LDA predicts that a (110)-oriented surface of B2 iron rhodium (10.5 Å thick layer) (remark: doubtful: it includes the strain energy of another functional's geometry) has a surface energy γ of 2.4 J m⁻².
TPSS gives a (111)-oriented surface of cubic cesium zirconium iodide (6.7 Å thick layer) (remark: doubtful: it includes the strain energy of another functional's geometry) a surface energy γ of 0.0 J m⁻².
PBE gives a (110)-oriented surface of thortveitite-type indium germanate in C2/m, monoclinic (10.6 Å thick layer) a calculated band gap of 1.5 eV. As measured, bulk In2Ge2O7 (C2/m) has a band gap of 4.43 eV.
PBE gives a neutral C vacancy (site 1 of 3) in GeC in Imm2 (30-atom cell, Ge-rich) a formation energy of 1.0 eV.
PBE predicts that a (100)-oriented surface of NbRuAl2 in I-4m2, tetragonal (5.9 Å thick layer) has a DOS near EF (about ±0.2 eV) of 0.585 states/eV per atom.
PBE+D3(BJ) gives MgCd2Hg2S2Te3 in Cm a calculated band gap of 0.1 eV.
optB88-vdW predicts that the (001) surface of wolframite InTaO4 in P2/c (7.8 Å film) has a VBM depth below vacuum of 6.6 eV.
LDA predicts that the (100) surface of Pd2SnGe in Pmn21 (5.4 Å film) has an E_vac − EF of 4.6 eV.
PBEsol predicts that a (11-20)-oriented surface of NiAl6 in R-3m, rhombohedral (7.0 Å thick layer) has a calculated band gap of 0.0 eV.
PBE predicts that a (0001)-oriented surface of hexagonal close-packed nickel (4.1 Å thick layer) has an electron spin polarization in an energy window around EF of -80.94 % and a maximum local spin moment of 0.674 Bohr magnetons.
PBE predicts that Co2Ir7Ag2Cu in Pm (remark: doubtful: it includes the strain energy of another functional's geometry) has an enthalpy of mixing ΔH_mix from the Pm end members Co9Ag2Cu and Ir9Ag2Cu of -17.54 meV/atom.
PBEsol gives a (110)-oriented surface of L10 titanium aluminide (11.9 Å thick layer) a surface energy γ of 1.8 J m⁻².